We ran hybrid DFT (HSE06) on a vacancy of C in 4H-SiC (space group P63mc) (in its lowest form at each charge) (remark: not checked against measurements) and found that its relaxation volume (charge 0) is -2.1 Å³, its slope of the formation energy with tensile biaxial strain in the (001) plane (charge 0) is 71 meV/%, its slope of the formation energy with tensile strain under uniaxial stress along [100] (charge 0, minimum over orientations) is -31 meV/% and its slope of the formation energy with tensile strain under uniaxial stress along [100] (charge 0, maximum over orientations) is 148 meV/%.

We ran harmonic transition-state theory on optB88-vdW//rev-vdW-DF2 on the reaction Al(CH3)3Br* → Al(CH3)3* + Br* on Al-terminated γ-TiAl(110) (remark: the same calculation in rev-vdW-DF2 missed its lab check on barriers; only an estimate, as no saddle converged) and found that its log10 of the forward rate constant in s⁻¹ (200 °C) is 9.2, its log10 of the forward rate constant in s⁻¹ (300 °C) is 9.9, its log10 of the forward rate constant in s⁻¹ (400 °C) is 10.4 and its log10 of the backward rate constant in s⁻¹ (300 °C, per site at unit coverages) is 9.1.

We ran DFT (r2SCAN) on volume diffusion of S in fcc Ag (remark: this method missed its lab check) and found that its energy of the substitutional S above the most stable state of S there is 0.00 eV, its energy of the pair of substitutional S and a vacancy on Ag sites above the most stable state of S there is 0.61 eV and its energy of the S interstitial or interstitialcy above the most stable state of S there is 1.46 eV.

When an ordered monolayer of the aminosilane C22H49NSi (O-H* + R-SiMe2(NMe2) → O-SiMe2R* + HNMe2, R = octadecyl) on hydroxylated α-Al2O3(0001), with 15.3 bridging OH per nm² is calculated with rev-vdW-DF2 (remark: this kind of calculation missed its lab check), the packing density with the lowest energy per molecule (out of 2.04, 2.56 and 3.41) is 2.56 molecules/nm².

When the reaction cyclo[CH2CH2CHCHCH]* → CpH* + H* on Si/Ti-terminated C54-TiSi2(131) (axes a < b < c) is calculated with rev-vdW-DF2 (remark: this method missed its lab check), the activation barrier from the adsorbed reactant is 0.45 eV.

We ran PBEsol + Landauer transport on fcc-Ir(001)/O/fcc-Ir(001) with an interfacial O areal density of 6.8 nm⁻² (listed from the bottom up, close-packed rows parallel) (remark: the same calculation in r2SCAN missed its lab check on sharp joins of pure metals; an idealized interface) and found that its specific resistance is 0.389 fΩ m², its mean electron reflection probability is 44.2 % and its Landauer conductance per area is 1.137 ×10¹⁵ S/m².

We ran a mean-field microkinetic model on RPBE//rev-vdW-DF2 (worse than guessing on published processes) on thermal ALD of Rh on Rh(111) using Rh(Me-amd)(CO)2 and HCOOH (doses: 10 Pa for 2 s then 100 Pa for 10 s, with 5 s purges, Me-amd: N,N'-dimethylacetamidinate) (remark: this model missed its lab check; the model has no sink for the precursor's carbon, so any that stays limits growth; self-limited growth, with solid C favoured; growth that counts as self-limited may still rise with the dose) and found that its net Rh growth per cycle (300 °C) is 2.6 atoms/nm² and its net Rh growth per cycle (400 °C) is 8.1 atoms/nm².

When breakdown of Ti(NH2)F2 already adsorbed on N/Ti-terminated TiN(100) into TiF2* and NH2* is calculated with harmonic transition-state theory on RPBE//rev-vdW-DF2, the log10 of the forward rate constant in s⁻¹ (200 °C) is -1.2, the log10 of the forward rate constant in s⁻¹ (300 °C) is 1.3, the log10 of the forward rate constant in s⁻¹ (400 °C) is 3.0 and the log10 of the backward rate constant in s⁻¹ (300 °C, per site at unit coverages) is 8.6.

When P adsorbed on Ni/Si-terminated NiSi(111) (axes b < a < c, 1.3 P atoms/nm², most stable site) is calculated with rev-vdW-DF2 (remark: this method missed its lab check on pure metals), the adsorption energy (P taken from gaseous PH3 minus 3/2 H2, negative if exothermic) is -1.30 eV.

When fluorine at an interstitial site in low quartz (SiO2) (charge 0, C1 symmetry, atom: the defect's F, with 1 Si as neighbours) is calculated with DFT (r2SCAN), the single-atom (Einstein) wavenumber (stiffest axis, with all other atoms held) is 635 cm-1, the single-atom (Einstein) wavenumber (middle axis, with all other atoms held) is 290 cm-1 and the single-atom (Einstein) wavenumber (softest axis, with all other atoms held) is 280 cm-1.

When the reaction Hf(NMe2)4 → C8H23HfN4* + H* (by C-H scission; Hf(NMe2)4 = tetrakis(dimethylamido)hafnium) at a full inhibitor layer of methanesulfonic acid (bound by MeSO3H → CH3SO3* + ½ H2; 6.1 per nm²), less one molecule per cell, on clean tungsten (110) surface (1.48 nm² cell) is calculated with optB88-vdW//r²SCAN+rVV10 (remark: not checked against measurements; a lower path may exist; an unconfirmed saddle; the inhibitors move aside, over an unknown barrier), the transition-state energy (relative to the separated reactants) is 0.74 eV and the shift of the transition-state energy by the inhibitor (inhibited less uninhibited surface, each at its best site) is 3.66 eV.

When an isolated system of one neutral antimony atom and one neutral tellurium atom (lowest electronic state found, relative to the separate atoms) is calculated with scalar-relativistic MP2 (remark: not checked against measurements), the interaction energy (1.5 Å apart) is 38.63 eV, the interaction energy (1.6 Å apart) is 25.40 eV, the interaction energy (1.8 Å apart) is 9.691 eV, the interaction energy (2 Å apart) is 2.139 eV, the interaction energy (2.2 Å apart) is -1.159 eV and the interaction energy (2.4 Å apart) is -2.344 eV.

We ran HSE06 on r²SCAN+rVV10 geometries on Ge-doped m-Hf0.5Zr0.5O2 (P21/c), 6.25 cat% Ge (stress-free, one quasi-random Hf15Zr15Ge2O64 cell) (remark: not checked against measurements) and found that its calculated band gap (counting any defect levels) is 5.2 eV.

When an isolated system of one neutral beryllium atom and one neutral technetium atom (lowest electronic state found, classical scattering by the repulsive part of the potential, by centre-of-mass energy) is calculated with scalar-relativistic r²SCAN (remark: not checked against measurements), the momentum-transfer cross section (at 100 eV) is 2.17 Å², the momentum-transfer cross section (at 300 eV) is 1.19 Å², the momentum-transfer cross section (at 1000 eV) is 0.533 Å² and the momentum-transfer cross section (at 3000 eV) is 0.220 Å².

We ran r²SCAN+rVV10//rev-vdW-DF2 on the SiBr2N(CH3)2/HfSi(210) adsorption system (Si-terminated surface, crystal axes chosen so that b < c < a) (remark: the same calculation in rev-vdW-DF2 missed its lab check; a bond is so stretched that an adsorbate may be little more than its pieces; some starts fell apart, so it may be short-lived) and found that its formation energy (against CH4(g), NH3(g), SiH4(g), HBr(g) and H2(g)) is -1.72 eV.

We ran DFT (r2SCAN) on phosphorus at the oxygen position in rutile SnO2 (space group P42/mnm) (charge +5, P relaxed off the site, like an interstitial beside a vacancy) (remark: its structure depends on the supercell's size) and found that its distance from P to Sn (the 3rd nearest Sn among the neighbors of P and of its starting site) is 3.48 Å, its stretching force constant between P and Sn (the 3rd nearest Sn among the neighbors of P and of its starting site) is 1.9 eV/Å², its distance from P to O (the 4th nearest O among the neighbors of P and of its starting site) is 3.71 Å and its stretching force constant between P and O (the 4th nearest O among the neighbors of P and of its starting site) is -0.6 eV/Å².